clean Cu(111) surface versus an a-HfO2 surface with 6.7 OH groups per nm², initial uptake of bis(cyclopentadienyl)dimethylhafnium after the inhibitor (dimethylamino)trimethylsilane (100 Pa; a full layer wherever it stays), precursor at 10 Pa | transition-state theory on optB88-vdW//r²SCAN+rVV10 (no better than guessing on published processes) (remark: r2SCAN+rVV10 missed its lab check on sticking probabilities; first steps on ideal surfaces, not a film's selectivity; one patch of a glass that a learned potential made; the limits are for a further step that takes 1 s or no time; this approach missed its lab check on selectivity; uptake on Cu(111) may be too high; uptake on HfO2 is rough) | lower limit of log10 of the uptake rate on Cu(111) over that on HfO2 (150 °C) 8.5 | lower limit of log10 of the uptake rate on Cu(111) over that on HfO2 (250 °C) 6.8 | upper limit of log10 of the uptake rate on Cu(111) over that on HfO2 (150 °C) 14.2 | upper limit of log10 of the uptake rate on Cu(111) over that on HfO2 (250 °C) 11.6